Within DFT-r2SCAN, Zn at the Al position (ZnAl) in AlTi3 (space group I4/mmm) (site fraction 1/9) is found to have a cell parameter a of 3.959 Å, a lattice constant c of 8.462 Å, a mean distance between the dopant and its 12 nearest neighbours of 2.866 Å and a ΔV_atom/V_atom of -0.378 %.
Within SOGGA11, Ta substituting for Zr (8-fold site) in Zr5Pb3Te (space group P63/mcm) (1 in 20) is found to have a density of states within about 0.4 eV of the Fermi energy of 0.557 states/eV per atom.
Ti at the Ta position (TiTa) (site 1 of 2) in MoTa4W5 (space group P4/mmm) (site fraction 1/16) was studied in SG4, where its density of states within about 0.4 eV of the Fermi energy equals 0.641 states/eV per atom.
Within DFT-r2SCAN, Li4PtO4 (space group I4/m) is found to have a volume of 9.8 Å3/atom.